Simulation summary

formula & system & theory & mean bond length from Sn to the ligand's O on N [Å] & mean bond length from Sn to water [Å] & number of hydrogen bonds donated to the outer waters & number of hydrogen bonds accepted from the outer waters \\
\hline
dication [Sn(NH$_2$OH)(H$_2$O)$_4$]²⁺ in water & roughly square pyramidal, singlet, ligand bound by 1 O on N, protonated at amine N; ligand, in any protonation state: hydroxylamine & B3LYP-D4/C-PCM with 12 explicit outer waters & 2.237 & 2.536 & 9 & 2 \\